When MgTaZn6(111) surface in No. 225 is calculated with the study of adsorption in HSE06 (starting from r2SCAN's structures), the adsorption energy of Cl by HSE06 is -2.05 eV, the adsorption energy of OH by HSE06 is -1.62 eV and the adsorption energy of Cl less that of OH by HSE06 is -0.43 eV.